Computed values

Task: estimate the r2SCAN+rVV10 result for K2PtS2(011)/BAs(110).
Answer: work of separation 0.38 J/m², shortest distance across 3.30 Å and interface dipole -1.65 eV

Task: estimate the r2SCAN+rVV10 result for ScPt3(100)/SrGa4O7(110) (remark: this method failed a lab check: work of separation).
Answer: work of separation 2.35 J/m²

Q: What does r2SCAN+rVV10 give for LaBi(100)/ScN(100) (remark: this method failed a lab check: work of separation)?
A: The work of separation is 0.89 J/m².

Q: What does r2SCAN+rVV10 give for BiOF(001)/BaSnF6(10-10)?
A: The work of separation is 0.37 J/m², the shortest distance across is 2.50 Å and the interface dipole is -0.30 eV.

Q: What does r2SCAN+rVV10 give for Pca21 HfO2(100) on P2/c ScTaO4(010)?
A: The work of separation is 2.68 J/m², the shortest distance across is 2.07 Å and the interface dipole is 0.92 eV.

Task: estimate the r2SCAN+rVV10 result for SrCl2(110)/BaSiF6(10-10).
Answer: work of separation 0.37 J/m², shortest distance across 2.61 Å and interface dipole 0.80 eV

Task: estimate the r2SCAN+rVV10 result for Nb6C5(11-1)/4H SiC(10-10) (remark: this method failed a lab check: work of separation).
Answer: work of separation 3.73 J/m²

Q: What does r2SCAN+rVV10 give for Mo(100)/Lu2Ti2O7(100) (remark: this method failed a lab check: work of separation)?
A: The work of separation is 2.19 J/m².

Task: estimate the r2SCAN+rVV10 result for SrY2O4(001)/ThCu2P2(0001).
Answer: work of separation 0.92 J/m², shortest distance across 2.02 Å and interface dipole -0.72 eV

Task: estimate the r2SCAN+rVV10 result for Ti3Al(0001)/LaYO3(110) (remark: this method failed a lab check: work of separation).
Answer: work of separation 2.09 J/m²

Task: estimate the r2SCAN+rVV10 result for TiSi2(111) (Fddd)/Ca3SnO(100) (remark: this method failed a lab check: work of separation).
Answer: work of separation 1.17 J/m²

Q: What does r2SCAN+rVV10 give for Fd-3m TiW(110) [bcc (110)] on Imma Ca3GeO(001) (remark: this method failed a lab check: work of separation)?
A: The work of separation is 1.46 J/m².

Task: estimate the r2SCAN+rVV10 result for WN(10-10)/AlP(110) (remark: this method failed a lab check: work of separation).
Answer: work of separation 0.65 J/m²

Q: What does r2SCAN+rVV10 give for Fd-3m TiW(111) [bcc (111)] on Pnma Ni3B(010)?
A: The work of separation is 6.23 J/m², the shortest distance across is 2.36 Å and the contact potential is -1.00 eV.

Q: What does r2SCAN+rVV10 give for P21/m Nb2Se3(10-1) on P4/mbm Nb3Si2(100)?
A: The work of separation is 2.01 J/m², the shortest distance across is 2.53 Å and the contact potential is 1.40 eV.

Task: estimate the r2SCAN+rVV10 result for Sb(0001)/cubic ZnS(110) (remark: this method failed a lab check: work of separation).
Answer: work of separation 0.32 J/m²